r2SCAN run on amorphous InGaZnO4 (cooled at 3 K/ps), Ga atom (bonded to 4 O; 3.83 Å from the defect) at an O vacancy holding one H (charge -1; as H on metal; the missing O was bonded to 2 Ga and 2 Zn; nearest metals Zn at 1.3 Å, Zn at 1.6 Å, Ga at 2.3 Å, In at 2.8 Å and Ga at 3.2 Å) (remark: not checked against measurements; a learned potential made the glass; it may ionize in a larger cell; metals trap two of the electrons, and in HSE06 such forms are almost never as stable as charge +1; without the cell's charged background, about 0.2 eV higher per unit of positive charge; with the core hole its sign may differ) finished: ΔE_B(Ga 1s, initial state) with respect to the pristine-film Ga average = -0.22 eV, initial-state Ga 1s core-level binding energy shift relative to the same atom in the defect-free structure = -0.10 eV